DFT results

We ran HISS on orthorhombic uranium monosilicide [Pnma] and found that its density of states within about 0.2 eV of the Fermi level is 0.466 states/eV per atom, its spin polarisation near the Fermi level is -5.55 % and its largest spin moment on one atom is 1.912 μB.
When the (11-20) surface of CsO3Br [R3m] (12.9 Å film) is calculated with DFT (PBEsol), the surface energy is 0.17 J/m².
We ran DFT (PBEsol) on a neutral platinum-on-indium antisite (Pt_In) in tetragonal Pt4InP [P4/mmm] (calculated in a cell of 24 atoms) and found that its density of states within about 0.4 eV of the Fermi level is 0.423 states/eV per atom.
We ran DFT (r2SCAN) on orthorhombic Y9ZnGa2 [Cmmm] and found that its density of states within about 0.4 eV of the Fermi level is 1.114 states/eV per atom, its shear modulus (Hill average) is 29.17 GPa, its Young's modulus (Hill average) is 72.85 GPa, its energy of mixing from Y3Zn and Y3Ga in the P4/mmm structure is -5.194 meV/atom, its Poisson's ratio (Hill average) is 0.249 and its longitudinal speed of sound in a polycrystal is 4.220 km/s.